First-principles data

NiSi(010) (clean surface, Pnma indexing, b = shortest axis), surface Ni atom (bonded to 4 Si, and to C and Al of the adsorbate; 0.4 Å above the adsorbate-free surface's top heavy atom) beside intact adsorbed AlEt3, coverage 0.89 × 10¹⁴ cm⁻² by RPBE ΔSCF on r2SCAN+rVV10 geometries (remark: its lab check passed, but had no case like this; the thin slab distorts; the surface is metastable, as it has a lower form; at best metastable, as a reacted form is lower) -> XPS chemical shift of Ni 2p3/2 from the substrate component -0.51 eV